Calculated properties

r2SCAN+rVV10 run on methylated amorphous SiO2 (a model of SiOCH), with 2.8 Si-CH3 and 1.4 OH per nm², tricarbonyl(trimethylenemethane)ruthenium adsorbed on a full inhibitor layer of tris(dimethylamino)(methyl)silane (bound by SiMe(NMe2)3 + H* → SiC5H15N2* + C2H7N; 0.7 per nm²), 1.45 nm² cell (remark: not checked against measurements; one patch of a glass that a learned potential made; the slab may have a lower form) finished: molecular adsorption energy (negative if bound) = -0.56 eV